Computed values

| compound | case | functional | remark | result |
|---|---|---|---|---|
| Ge-Sn bond oxidation in GeSn (modeled as a GeH2(OH)-SnH3 cluster) by peracetic acid (PAA) in aqueous solution | one-step oxidation, [etchant] = 1 M, 3 extra explicit H2O | ωB97M-V/C-PCM//B3LYP-D4 | this method missed its lab check | Gibbs free energy of the reactant complex relative to the separated reactants at 25 °C 24.2 kJ/mol; relative free energy of the product complex (PC) at 25 °C, with the sum of the isolated reactants set to zero -361.1 kJ/mol |
| aqueous cleavage of the Ge-Si bond of GeH-Si at a corner of a ten-atom cage cut from silicon and capped with H, as on a (111) face, with Si elsewhere (a cluster model of SiGe) by HF2⁻ | direct mechanism with no adduct intermediate, 3 additional explicit waters, etchant concentration 1 mol/L | ωB97M-V/C-PCM//B3LYP-D4 | this method missed its lab check | Gibbs free energy of the reactant complex relative to the separated reactants at 25 °C 40.3 kJ/mol; Gibbs free energy of the transition state (Ge–F formation, Ge–Si cleavage and H transfer) relative to the separated reactants at 25 °C 177.0 kJ/mol; relative free energy of the product complex (PC) at 25 °C, with the sum of the isolated reactants set to zero 43.2 kJ/mol |
| hydrolysis of the Si–O bond in SiH(OH)2–OSiH3 (hydrogen silsesquioxane cluster model) in water | +3 explicit H2O, pure H2O, associative | LC-ωPBE-D3(BJ)/SMD//B3LYP-D4 | this method missed its lab check | Gibbs free energy of the reactant complex relative to the separated reactants at 25 °C 12.8 kJ/mol; free energy ΔG of the reaction intermediate referenced to infinitely separated reactants (adduct, 25 °C) 81.3 kJ/mol; relative free energy of the product complex (PC) at 25 °C, with the sum of the isolated reactants set to zero 23.5 kJ/mol |
| reaction in which OH⁻ cleaves the Hf–N bond of Hf(OH)3-NHHf(OH)3, a model fragment of an oxidised hafnium nitride surface, in an aqueous medium | 3 extra explicit H2O, [etchant] = 1 M, hydrolysis pathway | r2SCAN-D4/SMD//B3LYP-D4 | this method missed its lab check; includes the metal's uptake of water; the metal may hold too few waters; forms with a further bridge, which can be much lower, were left out | Gibbs free energy of the reactant complex relative to the separated reactants at 25 °C -171.4 kJ/mol; Gibbs free energy of activation for Hf–N bond cleavage at 25 °C relative to the separated reactants -129.7 kJ/mol; relative free energy of the product complex (PC) at 25 °C, with the sum of the isolated reactants set to zero -200.8 kJ/mol |